Computed values

PBEsol run on trigonal GePb3C3Sn(11-20) (P3m1), 3.9 Å film finished: EA = 4.07 eV
PBEsol run on aluminum nitride, thin film exposing the (110) face, about 11 Å thick, with B for the outermost Al finished: EA = 5.28 eV
HSE06@PBE run on orthorhombic In2AlP3(010) (Imm2), 6.1 Å film finished: EA = 4.42 eV
HSE06 run on HfSe2, sheet, under -0.8% of biaxial strain in its plane finished: EA = 4.82 eV